Crystal; System; Theory; Remark; Result
F-43m GaAs with [S_As] = 1.4×10²¹ cm⁻³ (6.25% of As sites); periodic array of neutral dopants, at the undoped r2SCAN lattice, no spin-orbit coupling; LAK on r2SCAN geometries; "the same calculation in HSE06 missed its lab check; the sampled k-points may miss some valleys"; "absorption-edge upshift ΔE (undoped host + jellium, same electron concentration n) 0.743 eV; m*e,opt of the undoped host at matched carrier density with jellium compensation 0.248 m_0; unscreened ħω_p (undoped host, same electron count, jellium background) 2.76 eV"
MoF6 adsorbed on α-cristobalite SiO2(101) with 2.4 OSiMe3 and 2.4 OH per nm²; coverage 0.61 per nm², intact; RPA+rSE@PBEsol//r2SCAN+rVV10; "not checked against measurements; one of several forms of this termination"; adsorption energy, negative when adsorption is favourable -0.45 eV
disordered RuO2 layer on Ru(0001), with 3.8 OH per nm² (a model of ruthenium's native oxide); inhibitor layer of aniline (bound by aniline + OH* → C6H6N* + H2O), 1.57 nm² cell, 0.6 molecules per nm²; r2SCAN+rVV10; "one patch of a glass that a learned potential made; sensitive to the site"; "average length of the N–Ru bonds anchoring the molecules to the surface 2.08 Å; mean qB of the largest adsorbed fragment of each molecule -0.18 e; μ_cell(inhibited) − μ_cell(uninhibited), positive for the positive end outward 0.31 e Å"
non-crystalline In–Ga–Zn oxide with [In]:[Ga]:[Zn] = 3:1:2; O atom (bonded to 2 In and 1 Ga at 1.86 to 2.13 Å), defect-free, quenched sample 5; r2SCAN with semicore states; "such values missed their lab check; a learned potential made the glass"; ¹⁷O NMR quadrupolar coupling parameter C_Q 4.62 MHz
gaseous Hf(vinyl)Cl3; name: trichloro(vinyl)hafnium; CCSD(T)//ωB97X-D3(BJ); not checked against measurements; "first vertical ionization energy 10.71 eV; IE_ad 9.54 eV; VEA 0.51 eV; adiabatic electron affinity 0.91 eV; anion vertical electron detachment energy (VEDE) 1.69 eV"
gas-phase reaction AlH(CH3)Br → AlHBr + CH3; -; ωB97M-V//PBE0-D3(BJ); not checked against measurements; heat of reaction, ΔH, at 298 K 352.6 kJ mol⁻¹
the reaction HCOOH* → HCO* + OH* on Ru(10-11); -; harmonic transition-state theory on optB88-vdW//rev-vdW-DF2; the same calculation in rev-vdW-DF2 missed its lab check on barriers; "log10 of the rate constant of the forward reaction in s⁻¹ at 200 °C 11.6; log10 of the rate constant of the forward reaction in s⁻¹ at 300 °C 12.0; log10 of the rate constant of the forward reaction in s⁻¹ at 400 °C 12.2; log10(k_rev/s⁻¹) at 300 °C, per site at unit coverages 1.4; log10 of the reactive uptake coefficient per gas-surface collision at T = 300 °C 0.0"
non-crystalline InGaZnO4 formed by cooling at 270 kelvin per picosecond; "In atom (bonded to 5 O; 3.76 Å from the defect) at interstitial H (charge -1; as H on metal; nearest metals Ga at 1.6 Å, Ga at 2.2 Å, In at 2.2 Å, Ga at 2.8 Å and Zn at 3.0 Å)"; HSE06 on r2SCAN geometries; "such values missed their lab check, which had only other elements; a learned potential made the glass; usually not the lowest form at this charge"; ¹¹⁵In nuclear quadrupole coupling constant (C_Q) -172 MHz
Σ = 17 symmetrical [1-10] tilt boundary on the (334) plane in f.c.c. aluminum; -; DFT-r2SCAN; not checked against measurements; "ideal work of separation referenced to relaxed pristine surfaces 1.48 J m-2; W_sep (perfect crystal, cleaved on the boundary planes) 1.99 J m-2"
Hf0.5Zr0.5O2:Ti (Pca2₁, Ti on 12.5% of cation sites); (111) film at 0% biaxial strain, one quasi-random Hf14Zr14Ti4O64 cell; r2SCAN+rVV10; -; "CN_eff(Ti) 6.0; mean bond length around Ti 2.011 Å; CN_eff(Hf) 6.7; mean bond length around Hf 2.126 Å; CN_eff(Zr) 6.7; mean bond length around Zr 2.139 Å"
amorphous In-Ga-Zn oxide (In:Ga:Zn = 10:1:1); "Zn atom (bonded to 4 O; 1.94 Å from the defect) at an O vacancy (charge +2; the missing O was bonded to 2 In, 1 Ga and 1 Zn; nearest metals Zn at 1.9 Å, In at 2.3 Å, In at 2.5 Å, Ga at 2.5 Å and Ga at 3.6 Å)"; DFT-r2SCAN; "such values missed their lab check; a learned potential made the glass"; "C_Q (e²qQ/h) of ⁶⁷Zn 26.2 MHz; EFG tensor asymmetry 0.18"
H2 on (2×1) Si0.5Ge0.5(100) with the dimer dangling bonds saturated by chlorine, one Cl per dimer atom; coverage 0.82 per nm², intact; r2SCAN+rVV10; one random arrangement of the alloy; "shortest nonbonded distance from H of the adsorbed species to Cl of the substrate surface 3.24 Å; largest adsorption-induced change in H-H bond length 0.002 Å"
Si3Ge in the P-4m2 structure with 4.17% As occupancy of the Si sublattice (1.5×10²¹ cm⁻³); ordered alloy, periodic array of neutral dopants, site beside 2 Si and 2 Ge, at the undoped r2SCAN lattice, site symmetry mm2, no spin-orbit coupling; LAK on r2SCAN geometries; "the same calculation in HSE06 missed its lab check; another form is close in energy, and other methods may prefer it"; "optical effective mass of the undoped host in the rigid-band approximation at the same electron concentration 0.473 m_0; unscreened plasma energy of the undoped host in the rigid-band approximation at the same electron concentration 2.10 eV"
non-crystalline In–Ga–Zn oxide with [In]:[Ga]:[Zn] = 1:1:4; "O atom (bonded to 1 In and 3 Zn; 3.82 Å from the defect) at interstitial H (charge +1; as a hydroxyl; nearest metals Zn at 2.3 Å, Zn at 2.5 Å, Zn at 2.5 Å, In at 2.6 Å and Ga at 2.7 Å)"; LAK on r2SCAN geometries; "such values missed their lab check; a learned potential made the glass"; ¹⁷O NMR quadrupolar coupling parameter C_Q 2.48 MHz
Si (silicon); point defect N_i; DFT-HSE06; "a lower state may be missing; unreliable, as a larger cell changes the relaxation energy greatly; this method missed its lab check on levels"; mean phonon energy of the q → q − 1 electron-capture transition with q = +1 24 meV
m-ZrO2(-111) fluorinated to 18.0 F per nm²; ligand transfer F* + AlCl(CH3)2 → CH3* + AlFCl(CH3), which hands CH3 to a top Zr atom (originally bonded to 5 F and 3 O), 1.33 nm² cell; HSE06-D3(BJ)//r2SCAN+rVV10; "not checked against measurements; the starting site has a lower form; the surface is metastable, as it has a lower form"; "ΔE_ads before reaction (negative if bound) -1.60 eV; energy change of reaction, separated reactants to products after desorption 0.26 eV; reaction energy to the adsorbed products, referenced to the separated reactants, excluding desorption -1.32 eV; product desorption energy 1.58 eV"